First-principles data

α-GaHO2; r²SCAN; optical dielectric constant calculated with r2SCAN: 3.49
Rb2LiAlH6 [P-3m1]; r²SCAN; optical dielectric constant calculated with r2SCAN: 2.94
Ba4Nb2O9 [#176]; r²SCAN; optical dielectric constant calculated with r2SCAN: 3.76
CF5NS2 [#2]; r²SCAN; optical dielectric constant calculated with r2SCAN: 2.36
Cd2GeSiAs4 [I-4]; r²SCAN; optical dielectric constant calculated with r2SCAN: 12.85
ZnSiSb2 [I-42d]; r²SCAN; optical dielectric constant calculated with r2SCAN: 14.38
Ge4Se9 [#29]; r²SCAN; optical dielectric constant calculated with r2SCAN: 6.10
Bi2Se4Sn [#166]; r²SCAN; optical dielectric constant calculated with r2SCAN: 18.91
AlIn2N3 [#36]; r²SCAN; optical dielectric constant calculated with r2SCAN: 6.09
calcite CCaO3 [#167]; r²SCAN; optical dielectric constant calculated with r2SCAN: 2.63; vs experimental value: electronic permittivity = 2.683 (calcite, in the basal plane, extrapolated from visible refractive index, refractive index dispersion)
Al2O5Sr2 [#46]; r²SCAN; optical dielectric constant calculated with r2SCAN: 3.29
CaNb2O4 [#57]; r²SCAN; optical dielectric constant calculated with r2SCAN: 7.91